- BaGe2Br6 (space group C2/m): r2SCAN+rVV10 effective mass of electrons in the layer plane 0.18 m0, electron DOS mass m_de 2.7 m0, effective DOS N_c (T = 300 K) 1.1e+20 per cm³, energy of the next conduction band above the lowest one 0.18 eV, effective hole mass 0.39 m0, in-plane hole effective mass m*_h,∥ 0.26 m0
- C2H4K2N2O5 (space group P2_1/c): r2SCAN+rVV10 effective mass of electrons in the layer plane 9.6 m0, electron DOS mass m_de 10 m0, effective DOS N_c (T = 300 K) 8.5e+20 per cm³, energy of the next conduction band above the lowest one 0.00 eV, effective hole mass 13 m0, in-plane hole effective mass m*_h,∥ 25 m0
- CdOH (space group C2/m): r2SCAN+rVV10 effective mass of electrons in the layer plane 0.63 m0, electron DOS mass m_de 0.47 m0, effective DOS N_c (T = 300 K) 8e+18 per cm³, energy of the next conduction band above the lowest one 3.31 eV, effective hole mass 0.82 m0, in-plane hole effective mass m*_h,∥ 0.75 m0
- Rb2Tl2GeO4 (space group P21/m): r2SCAN+rVV10 effective mass of electrons in the layer plane 0.59 m0, electron DOS mass m_de 1.7 m0, effective DOS N_c (T = 300 K) 5.7e+19 per cm³, energy of the next conduction band above the lowest one 0.00 eV, effective hole mass 2.0 m0, in-plane hole effective mass m*_h,∥ 2.4 m0